Calculated properties

crystal & symmetry & method & remark & result \\
\hline
Fe3ScO6 & P21 & r2SCAN+U & - & calculated electronic band gap 2.23 eV \\
Ce$_{3}$EuErN$_{5}$ & Cm & r2SCAN & 4f moments left out; the magnetic order is undecided & magnetic moment per atom 0.85 μ_B/atom \\
Fe$_{4}$In$_{2}$O$_{9}$ & P$\bar{3}$c1 & r2SCAN & - & bulk elastic modulus 196 GPa \\
Cr$_{2}$GeTe$_{3}$ & P$\bar{3}$1m & r2SCAN+rVV10 & - & density ρ 6.00 g cm⁻³; E$_{hull}$ (compound itself excluded from the hull) 211 meV per atom; cohesive energy 3.35 eV/atom; N(E$_{F}$) 0.52 per eV per atom \\
BaHfWO$_{6}$ & Pc & r2SCAN & - & magnetic moment per atom 0.00 μ_B/atom \\
CuMnOSe & P1 & r2SCAN+rVV10 & - & calculated electronic band gap 0.00 eV \\
Na$_{6}$Cd$_{2}$O$_{2}$(O$_{2}$)$_{3}$ & R3m & r2SCAN+rVV10 & - & volume per atom 12.6 A^3/atom \\
ordered AuGa$_{1.5}$Al$_{0.5}$ & P4/nmm & r2SCAN & - & density ρ 9.37 g cm⁻³; E$_{hull}$ (compound itself excluded from the hull) 0 meV per atom; cohesive energy 3.43 eV/atom; N(E$_{F}$) 0.28 per eV per atom \\
Ba$_{2}$HfNbTe$_{6}$ & P$\bar{1}$ & r2SCAN+rVV10 & - & magnetic moment per atom 0.00 μ_B/atom \\
CdInSnMoO$_{6}$ & R3 & r2SCAN+U & - & density ρ 7.14 g cm⁻³; E$_{hull}$ (compound itself excluded from the hull) 37 meV per atom \\
NaSbF6 & Fm-3m & HSE06 & - & calculated electronic band gap 7.71 eV \\
BaMg$_{2}$In$_{2}$N$_{4}$ & C2/m & r2SCAN & - & ΔE$_{f}$ -0.58 eV/atom \\
Ba2Fe3PdAs4 & P42/mcm & r2SCAN & - & maximum on-site magnetic moment 2.99 Bohr magnetons; μ$_{0M}$ 0.12 T; magnitude of the spin polarization at the Fermi level 49 %; FM stabilisation energy against the most favourable competing order -243 meV per magnetic atom \\
Y$_{2}$Rh$_{3}$Si$_{5}$ & C2/c & r2SCAN & - & shear modulus μ 72 GPa; Young's modulus E 186 GPa \\
MgNiFeRuO$_{6}$ & R3 & r2SCAN & - & stabilization energy of the most stable spin configuration found, collinear or not, relative to the trial's own configuration 0.0 meV per magnetic atom; noncollinear stabilization energy with the crystal structure held fixed 0.0 meV per magnetic atom; stabilisation energy of non-collinear magnetic order with respect to the lowest-energy collinear order 0.0 meV per magnetic atom; noncoplanar stabilization energy relative to the most stable coplanar or collinear spin configuration 0.0 meV per magnetic atom; energy gain of the most stable spin configuration, collinear or otherwise, over ferromagnetic alignment 182 meV per magnetic atom; net magnetization after relaxing the spin orientations 0.00 T \\
TiIr$_{2}$O$_{7}$ & P2$_{1}$/c & r2SCAN+rVV10 & - & volume per atom 10.4 A^3/atom \\